Calculations on orthorhombic Co2GeLaScSi (#44) with DFT-LDA (remark: doubtful: it includes the strain energy of another functional's geometry) yield a La2Co2GeSi–Sc2Co2GeSi mixing energy (P4mm endmembers as reference) of 47.73 meV atom⁻¹.